DFT results

PET-OMat-S+D3(BJ) (machine-learned potential) run on Ga2SeS (space group R3m), neutral S vacancy (V_S), pure-element reservoirs, 28-atom supercell finished: formation energy = 3.1 eV
HSE06 run on WTi5C4Si2 (space group P3m1), neutral Ti vacancy (site 3 of 5), 48-atom cell, from the pure elements (remark: doubtful: it includes the strain energy of another functional's geometry) finished: formation energy = 5.9 eV
LDA run on FeCoNi4S8 (space group I-4m2), neutral Co interstitial, 28-atom cell, from the pure elements (remark: doubtful: it includes the strain energy of another functional's geometry) finished: formation energy = -0.4 eV
HSE06 run on TaMoSe4, neutral Se vacancy (V_Se) (next to 1 Mo and 2 Ta) in a sheet, pure-element reservoirs, 36-atom supercell (remark: doubtful: it includes the strain energy of another functional's geometry) finished: formation energy = 2.4 eV
vdW-DF-cx run on Ti4Mo3Al9 (space group P4/mmm), neutral Mo vacancy (V_Mo) (site 2 of 2), pure-element reservoirs, 32-atom supercell (remark: doubtful: it includes the strain energy of another functional's geometry) finished: formation energy = 1.4 eV
PBEsol run on Hf2Sn2S7Se (space group Pm), neutral Se-on-Sn antisite (Se_Sn) (next to 6 S), pure-element reservoirs, 24-atom supercell (remark: doubtful: it includes the strain energy of another functional's geometry) finished: formation energy = 1.4 eV
PET-OMat-S (machine-learned potential) run on Pd7Ag (space group Fm-3m), neutral Ag-on-Pd antisite (Ag_Pd) (next to 2 Ag and 10 Pd), 32-atom supercell, Pd-rich conditions finished: formation energy = 0.0 eV
PET-OMat-S (machine-learned potential) run on InAl5P6 (space group C222), neutral P interstitial, 24-atom cell, from the pure elements finished: formation energy = 3.0 eV
r²SCAN+SOC run on Ca4Pt3 (space group R-3m), neutral Pt vacancy (V_Pt) (site 2 of 2), 28-atom supercell, Pt-rich conditions (remark: doubtful: it includes the strain energy of another functional's geometry) finished: formation energy = 2.0 eV
HSE06 run on HfMoGa6 (space group P4/mmm), neutral Mo vacancy, 32-atom cell, from the pure elements (remark: doubtful: it includes the strain energy of another functional's geometry) finished: formation energy = 0.3 eV
LDA run on Ga7P3AsSb3 (space group P1), neutral P vacancy (site 1 of 3), 42-atom cell, from the pure elements (remark: doubtful: it includes the strain energy of another functional's geometry) finished: formation energy = 3.2 eV
OFR2 run on Pt6PdSn (space group P4/mmm), neutral Pt vacancy (V_Pt) (next to 4 Pd and 8 Pt), pure-element reservoirs, 32-atom supercell (remark: doubtful: it includes the strain energy of another functional's geometry) finished: formation energy = 1.6 eV
PBEsol run on VCo4Al5 (space group P4/mmm), neutral Co vacancy (site 2 of 2), 40-atom cell, from the pure elements finished: formation energy = 1.4 eV
PBEsol run on TiAu2Sn (space group P4/mmm), neutral Au vacancy (V_Au), pure-element reservoirs, 32-atom supercell finished: formation energy = 1.0 eV
PET-OMat-S (machine-learned potential) run on Si5Ge3Sn2 (space group Cm), neutral Si vacancy (site 1 of 5), 30-atom cell, from the pure elements finished: formation energy = 1.9 eV
LDA run on Sr5Si2As (space group I4/mcm), neutral Sr vacancy (V_Sr) (8-fold site), pure-element reservoirs, 32-atom supercell (remark: doubtful: it includes the strain energy of another functional's geometry) finished: formation energy = 1.8 eV